ordered Sn$_{0.6}$Ge$_{0.4}$S$_{0.4}$Se$_{1.6}$ (space group P$\bar{3}$m1, no. 164); optB86b-vdW; DOS near E$_{F}$ (about ±0.4 eV): 0.283 states/eV per atom
Mo3Si4C7 (space group R3m), Sb substituting for Si (site 2 of 4), 25% Sb; PBEsol; DOS near E$_{F}$ (about ±0.4 eV): 0.387 states/eV per atom
AuCu$_{5}$Sn$_{5}$Bi intermetallic (space group P1, no. 1), neutral native Au interstitial, 24-atom cell; rev-vdW-DF2; DOS near E$_{F}$ (about ±0.4 eV): 0.350 states/eV per atom
Zr$_{7}$C$_{2}$N$_{5}$ (space group P$\bar{1}$, no. 2), neutral Zr vacancy (next to 6 N), 28-atom cell; optB88-vdW; DOS near E$_{F}$ (about ±0.4 eV): 0.232 states/eV per atom
Ti4N3 (space group Cmmm), W substituting for Ti (5-fold site), 1 in 16; HSE06; DOS near E$_{F}$ (about ±0.4 eV): 0.361 states/eV per atom
ruthenium boride Ru$_{2}$B$_{3}$ (space group P6$_{3}$/mmc, no. 194), Br replacing B (6-fold site), 1 in 24; LDA (VWN); DOS near E$_{F}$ (about ±0.4 eV): 0.379 states/eV per atom
iridium nickel gallium silicide Ir$_{2}$Ni$_{4}$GaSi (space group P$\bar{4}$m2, no. 115); r2SCAN+rVV10; DOS near E$_{F}$ (about ±0.4 eV): 0.730 states/eV per atom; spin polarization P close to the Fermi level: -49.87 %; largest on-site spin moment: 0.813 μB
LaAuCu4 (space group F-43m), Ag substituting for Au, 1 in 4; vdW-DF-C09; DOS near E$_{F}$ (about ±0.4 eV): 0.453 states/eV per atom
calcium magnesium nickel antimonide Ca$_{2}$MgNi$_{4}$Sb$_{3}$ (space group P$\bar{4}$m2, no. 115), neutral Sb vacancy (5-fold site), 30-atom cell; PBEsol; DOS near E$_{F}$ (about ±0.4 eV): 0.679 states/eV per atom
NiNb2S4Se2, Te substituting for S (next to 3 Nb) in a sheet, 1 in 12; HISS; DOS near E$_{F}$ (about ±0.4 eV): 0.111 states/eV per atom
hafnium carbide Hf$_{7}$C$_{3}$ (space group R$\bar{3}$m, no. 166), Y replacing Hf (site 4 of 4), 1 in 28; r2SCAN+SOC; DOS near E$_{F}$ (about ±0.4 eV): 0.550 states/eV per atom
UNI, sheet; GAM (remark: doubtful); DOS near E$_{F}$ (about ±0.4 eV): 1.398 states/eV per atom; spin polarization P close to the Fermi level: 99.98 %
TaMo$_{2}$ intermetallic (space group P4/mmm, no. 123), neutral Mo vacancy (next to 10 Mo and 4 Ta), 24-atom cell; LDA; DOS near E$_{F}$ (about ±0.4 eV): 0.701 states/eV per atom
InAl$_{5}$N$_{5}$As (space group P3m1, no. 156), S replacing N (site 1 of 5), 1 in 15; PBEsol; DOS near E$_{F}$ (about ±0.4 eV): 0.163 states/eV per atom
WMoCr intermetallic (space group P3m1, no. 156), neutral Cr vacancy (next to 3 Cr, 5 Mo and 6 W), 36-atom cell; HSE06; DOS near E$_{F}$ (about ±0.4 eV): 0.387 states/eV per atom
titanium indium nitride Ti$_{6}$In$_{2}$N (space group P$\bar{3}$m1, no. 164), neutral In vacancy, 27-atom cell; PBEsol; DOS near E$_{F}$ (about ±0.4 eV): 1.237 states/eV per atom
vanadium molybdenum sulfide VMo$_{2}$S$_{4}$ (space group P$\bar{1}$, no. 2), Ti replacing vanadium, 1 in 4; PBEsol (remark: doubtful: the cells may differ in a second way, such as a distortion that only some of them made, so their differences needn't come from the stated change); DOS near E$_{F}$ (about ±0.4 eV): 0.535 states/eV per atom
La$_{2}$IrAu$_{3}$Ga$_{4}$ intermetallic (space group C222, no. 21), Pt replacing Au (5-fold site), 1 in 9; r2SCAN; DOS near E$_{F}$ (about ±0.4 eV): 0.525 states/eV per atom
MnRh$_{2}$Ga intermetallic (space group P4/mmm, no. 123), Li replacing Ga, 1 in 8; r2SCAN; DOS near E$_{F}$ (about ±0.4 eV): 0.538 states/eV per atom; spin polarization P close to the Fermi level: 44.11 %; total spin magnetic moment of the cell: 34.9 μB; largest on-site spin moment: 3.903 μB
Nb2MnPd9 (space group P4/mmm), neutral Nb-on-Pd antisite (site 4 of 4), 24-atom cell; PBEsol; DOS near E$_{F}$ (about ±0.4 eV): 0.590 states/eV per atom; spin polarization P close to the Fermi level: 9.73 %; total spin magnetic moment of the cell: 8.552 μB; largest on-site spin moment: 3.927 μB
MnAl intermetallic (space group Pm$\bar{3}$m, no. 221), Co replacing Al, 1 in 16; PBEsol; DOS near E$_{F}$ (about ±0.4 eV): 0.962 states/eV per atom; spin polarization P close to the Fermi level: -67.02 %; total spin magnetic moment of the cell: 32.65 μB; largest on-site spin moment: 2.090 μB
Rh3Al (space group P4/mbm), Ag substituting for Rh (12-fold site), 1 in 24; r2SCAN+rVV10; DOS near E$_{F}$ (about ±0.4 eV): 0.771 states/eV per atom
U2Ru2Sn (space group P4/mbm), Zn substituting for Sn, 1 in 6; PBEsol; DOS near E$_{F}$ (about ±0.4 eV): 1.900 states/eV per atom
silver cobalt telluride AgCoTe$_{2}$ (space group R$\bar{3}$m, no. 166); MS0; DOS near E$_{F}$ (about ±0.4 eV): 0.319 states/eV per atom
A15 Nb3Al (space group Pm-3n); HSE12s; DOS near E$_{F}$ (about ±0.4 eV): 1.069 states/eV per atom
rhombohedral Bi (space group R-3m), Nb substituting for Bi, 1 in 32; r2SCAN; DOS near E$_{F}$ (about ±0.4 eV): 0.394 states/eV per atom
nickel germanide Ni$_{2}$Ge (space group P6$_{3}$/mmc, no. 194), Ta replacing Ge, 1 in 12; PBEsol; DOS near E$_{F}$ (about ±0.4 eV): 0.559 states/eV per atom
Au$_{3}$CuSn$_{4}$ intermetallic (space group P$\bar{3}$m1, no. 164), In replacing Sn (site 1 of 4), 1 in 24; SG4; DOS near E$_{F}$ (about ±0.4 eV): 0.355 states/eV per atom
calcium hafnium nitride CaHf$_{3}$N$_{4}$ (space group P6$_{3}$/mmc, no. 194), Na replacing Ca, 1 in 6; r2SCAN; DOS near E$_{F}$ (about ±0.4 eV): 0.216 states/eV per atom
AgCu$_{2}$Zn$_{3}$ intermetallic (space group P4/mmm, no. 123), neutral Ag on the Zn site (14-fold site), 24-atom cell; MN15-L (remark: doubtful); DOS near E$_{F}$ (about ±0.4 eV): 0.233 states/eV per atom
CuSO$_{4}$ (space group Pnma, no. 62); PBEsol (remark: not the ground state; doubtful: the moment doesn't fit the electron count, so bands are partly filled on this k-mesh); DOS near E$_{F}$ (about ±0.4 eV): 0.268 states/eV per atom; spin polarization P close to the Fermi level: -43.14 %; largest on-site spin moment: 0.650 μB [measured: ordered moment 0.83 μB (for Cu, 4.2 K)]
Hf3Co4Si4 (space group Immm), neutral Hf vacancy (6-fold site), 33-atom cell; PBEsol; DOS near E$_{F}$ (about ±0.4 eV): 0.687 states/eV per atom